Computed values

formula & case & theory & remark & decades of uptake selectivity, oxidised TiN over SiO$_{2}$, at 250 °C & decades of uptake selectivity, oxidised TiN over SiO$_{2}$, at 400 °C & decades of uptake selectivity, oxidised TiN over SiO$_{2}$, at 550 °C \\
\hline
TiN(111) bearing a full monolayer of O on the next N sites, one third of them capped with H, vs. amorphous SiO$_{2}$ at 4.1 OH/nm² & initial uptake of MoCl5 with no inhibitor, precursor at 10 Pa & transition-state theory on r2SCAN+rVV10 (no better than guessing on published processes) & this method missed its lab check on sticking probabilities; first steps on ideal surfaces, not a film's selectivity; one patch of a glass that a learned potential made; the slab has a lower form; this approach missed its lab check on selectivity; uptake on SiO2 may be too low & 1.0 & 1.8 & 2.2 \\